Calculated properties

| Formula | Symmetry | System | Theory | Remark | Result |
|---|---|---|---|---|---|
| Cu at the Ru(0001)/N-terminated wurtzite AlN(000-1) coincidence interface | - | on the most strongly compressed Ru site, 0.76 nm²/solute, 4:3 matched surface cells, rotated 30°, AlN strained by 0.5%/0.5% | r²SCAN | not checked against measurements; an idealized interface, with no sites tried inside the AlN | solute binding energy relative to a substitutional site in bulk Ru, negative if bound 0.35 eV |
| single oxygen vacancy with an added NH unit near the amorphous HfO2/amorphous In2O3 heterointerface | - | 6.5 Å into the a-In2O3 from interface 1 | TASK | one site in one model; the glass itself may hold the carrier; the passivant doesn't stay bonded at the defect; the same calculation in HSE06 missed its lab check | (+2/0) charge transition level above the a-In2O3 VBM 0.44 eV |
| Zr solute at a Σ17 [001](410) symmetric tilt GB in fcc Cu | - | optimal segregation site, A = 0.79 nm² per solute atom | r²SCAN | - | nearest Cu neighbor distance of the Zr solute 2.72 Å; Bader charge of solute Zr 1.65 e; Voronoi cell volume of the Zr solute 15.7 Å^3 |
| gas-phase dissociation MoF5(NHtBu) → MoF4(NHtBu) + F | - | - | B2GP-PLYP-D3(BJ)//ωB97X-D3(BJ) | not checked against measurements | dissociation energy at 0 K 3.35 eV |
| RuCp2 adsorbed on bare RuO2(110) | - | molecular adsorption, coverage 0.85 nm⁻² | rev-vdW-DF2 | the same calculation in r2SCAN+rVV10 missed its lab check | electronic adsorption energy ΔE_ads, exothermic negative -1.09 eV |
| Mg + Ag system (two neutral atoms in free space) | - | putative electronic ground state | scalar-relativistic r²SCAN | - | HOMO energy at 0.2 Å -6.00 eV; HOMO energy at 0.25 Å -6.03 eV; HOMO energy at 0.3 Å -5.99 eV; HOMO energy at 0.35 Å -5.70 eV; HOMO energy at 0.4 Å -5.92 eV; HOMO energy at 0.45 Å -6.06 eV |
| O vacancy with added H near the amorphous SiO2/amorphous InGaZnO4 interface | - | 0.7 Å into the a-InGaZnO4 from interface 2 | r²SCAN | one site in one model; shallow levels aren't counted; the passivant doesn't stay bonded at the defect; includes a wider rearrangement of the stack; its depth differs with its charge | charge state stable throughout the band gap of amorphous InGaZnO4 3 e |
| amorphous HfO2 with 6.7×10¹⁴ OH/cm² | - | reaction PH3 → PH2* + H*, 1.19 nm² supercell | r²SCAN+rVV10 | not checked against measurements; one patch of a glass that a learned potential made; other bonds change too | adsorbed-product state energy with respect to the isolated reactants 1.16 eV |
| α-cristobalite SiO2(101) with 4.9 single Si-OH groups per nm² | - | reaction O-Hf(MeCp)2(OMe)* → O-HfH(MeCp)2* + H2C=O (β-hydride elimination; following O-H* + Hf(MeCp)2Me(OMe) → O-Hf(MeCp)2(OMe)* + CH4; the grafted Hf is bonded to one O of the surface), 1.63 nm² surface cell | transition-state theory on HSE06-D3(BJ)//r²SCAN+rVV10 | not checked against measurements; a lower path may exist | log10 of the rate constant in s⁻¹ at 100 °C -22.4; log10 of the rate constant in s⁻¹ at 200 °C -15.0; log10 of the rate constant in s⁻¹ at 300 °C -10.1; log10 of the rate constant in s⁻¹ at 400 °C -6.7 |
| adsorbed palladium cluster of 4 atoms on single-layer MoS2 | - | no reaction with the surface | r²SCAN+rVV10 | this method missed its lab check | energy of the heaped or upright form less the flat-lying form 0.06 eV |
| a-InGaZnO4 with OH coverage of 6.9 nm⁻² | - | surface Zn atom (bonded to 4 O; 2.6 Å below the adsorbate-free surface's top heavy atom) beside the adsorbed product of the step O-ZrCl3* + H2O → O-ZrCl2(OH)* + HCl (earlier: ZrCl4 binds at O-H and loses Cl as HCl), adsorbate coverage of 0.86 per nm² | PBEsol ΔSCF on r²SCAN+rVV10 geometries | its lab check passed, but had no case like this; one small patch, and a learned potential made the glass; the surface is metastable, as it has a lower form; the product may have lower forms | ΔBE(Zn 2p3/2) vs. the substrate peak 0.02 eV |
| bare C54-TiSi2(001) | - | reaction Mo(C6H6)2 → C12H11Mo* + H* (by C-H scission), 1.57 nm² cell | r²SCAN+rVV10 | this method missed its lab check on barriers; a lower, reacted state exists; the saddle may be that of another motion; the slab has a lower form | activation barrier from the adsorbed state 1.57 eV |
| aqueous conversion of [La(H2O)9]³⁺ (tricapped trigonal prismatic, singlet) to [La(H2O)8]³⁺ (square antiprismatic, singlet) | - | reaction balanced with liquid water | ωB97M-V/SMD//B3LYP-D4 with no outer waters | not checked against measurements | ΔG° at 25 °C 7.3 kJ mol⁻¹ |
| amorphous indium-gallium oxide (2:1 In:Ga) | - | O atom (bonded to 3 In and 1 Ga; 2.84 Å from the defect) at an O vacancy holding one H (charge +1; as H on metal; the missing O was bonded to 2 In and 1 Ga; nearest metals In at 2.0 Å, In at 2.1 Å, Ga at 2.8 Å, In at 3.1 Å and Ga at 3.2 Å) | LAK on r²SCAN geometries | such values missed their lab check; a learned potential made the glass; includes a lasting rearrangement of the glass | ¹⁷O quadrupolar coupling constant C_Q 2.16 MHz |
| Sc-site Ti at the [001] symmetric tilt Σ5 (210) boundary in the L1₂ intermetallic Al3Sc | - | replacing Sc at the most compressed boundary site, coverage of one solute atom per 1.12 nm² | r²SCAN | not checked against measurements | ΔE_seg from a substitutional site in bulk Al3Sc (negative = attractive) -0.05 eV |
| lone chromium adatom on suspended monolayer 1H-MoS2 with a molybdenum monovacancy | - | adsorbed state, 80-atom supercell of the sheet | HSE06+rVV10 on r²SCAN+rVV10 geometries | - | absolute HOMO level on the vacuum scale, atom side -6.40 eV; LUMO energy relative to the vacuum level on the atom's side -4.77 eV |
| formation of IrCl2 and HCl from IrCl3 and a free H atom via gas-phase abstraction | - | - | transition-state theory with Eckart tunneling on PBE0-D3(BJ)//ωB97X-D3(BJ) | not checked against measurements; in ωB97M-V at 300 °C it's limited by collisions, so only an upper bound; overstated, as the saddle lies below the reactants; strong spin-orbit coupling is left out | log₁₀ of the second-order rate constant (cm³ molecule⁻¹ s⁻¹) in the infinite-pressure limit at 100 °C -8.7; log₁₀ of the second-order rate constant (cm³ molecule⁻¹ s⁻¹) in the infinite-pressure limit at 200 °C -8.6; log₁₀ of the second-order rate constant (cm³ molecule⁻¹ s⁻¹) in the infinite-pressure limit at 300 °C -8.6; log₁₀ of the second-order rate constant (cm³ molecule⁻¹ s⁻¹) in the infinite-pressure limit at 400 °C -8.5 |
| scandium nitride | Fm-3m | slip by 1/2[1-10] on (111) | HSE06 on r²SCAN geometries | not checked against measurements | unstable stacking fault energy γ_usf with relaxation only normal to the slip plane 2854 mJ/m² |
| amorphous In-Ga-Zn oxide (In:Ga:Zn = 2:1:1) | - | O atom (bonded to 3 In and 1 Zn; 3.85 Å from the defect) at an O vacancy holding one H (charge -1; as H on metal; the missing O was bonded to 2 In and 1 Ga; nearest metals Ga at 1.5 Å, In at 1.7 Å, In at 2.3 Å, Ga at 3.8 Å and In at 3.9 Å) | r²SCAN | not checked against measurements; a learned potential made the glass; metals trap two of the electrons, and in HSE06 such forms are almost never as stable as charge +1; without the cell's charged background, about 0.2 eV higher per unit of positive charge; with the core hole its sign may differ | initial-state chemical shift of the O 1s binding energy from its mean in the defect-free film 0.26 eV; initial-state O 1s core-level binding energy shift relative to the same atom in the defect-free structure -0.02 eV |
| Ge–O bond-breaking reaction in the etching of SiGe oxide by aqueous HF with H3O⁺, modeled by the Ge(OH)3-OSi(OH)3 cluster | - | microsolvated by 3 additional H2O, c(preassociated etchant) = 1 mol/L, associative path | ωB97M-V/SMD//B3LYP-D4 | this method missed its lab check | contribution of the gas-phase electronic energy to Δ‡G at T = 25 °C -144.6 kJ mol⁻¹; ΔΔG‡_solv (continuum model, 25 °C) 98.8 kJ mol⁻¹; ΔZPE term of the free-energy barrier ΔG‡ at 25 °C 15.0 kJ mol⁻¹; thermal enthalpy part of the Gibbs energy barrier at 25 °C -3.5 kJ mol⁻¹; entropic component of the activation free energy (−TΔS, 25 °C) 65.0 kJ mol⁻¹ |
| hydroxyl-terminated α-Al2O3(0001) (15.3 μ-OH/nm²) | - | band of the O-H stretch of OH bonded to two Al (the lower in wavenumber of 2 such; 2 modes per cell) at the reacting site before the step O-H* + HfCl4 → O-HfCl3* + HCl, cell area 1.4 nm² | rev-vdW-DF2 | not checked against measurements | IIR per cell (E ⊥ surface) 13 km/mol |
| zirconium dioxide | P42/nmc | Ni interstitial (Ni_i) | HSE | a lower state may be missing; less sure for a partly filled d or f shell; a charge may not be stable; the host's gap may be too narrow; this method missed its lab check | (+4/+3) transition level above the valence band 1.33 eV; (+4/+3) transition level below the conduction band 4.41 eV; (+3/+2) triple donor level above the valence band 1.38 eV; (+3/+2) triple donor level below the conduction band 4.35 eV |
| amorphous mixed oxide of indium, gallium and zinc in the atomic proportions 1:3:2 | - | O atom (of a hydroxyl; neighbours Zn at 2.04 Å (which has 4 O), In at 2.19 Å (6 O), In at 2.33 Å (5 O); H at 0.986 Å; 0.99 Å from the defect) at interstitial H (charge -1; as a hydroxyl; nearest metals Zn at 2.5 Å, In at 2.7 Å, Ga at 2.8 Å, In at 2.8 Å and In at 3.0 Å) | LAK on r²SCAN geometries | such values missed their lab check; a learned potential made the glass; metals trap two of the electrons, and in HSE06 such forms are almost never as stable as charge +1; includes a lasting rearrangement of the glass | ¹⁷O quadrupolar coupling constant C_Q -5.65 MHz; quadrupole asymmetry parameter η 0.14 |
| MoOCl4 on Mo(110) precovered with 0.5 ML O in threefold hollow sites, (2×1) cell | - | molecular adsorption, coverage 0.89 nm⁻² | rev-vdW-DF2 | not checked against measurements; partly dissociated, with a bond stretched by over 18%; at best metastable, as a reacted form is lower in r2SCAN+rVV10 | electronic adsorption energy ΔE_ads, exothermic negative -2.67 eV |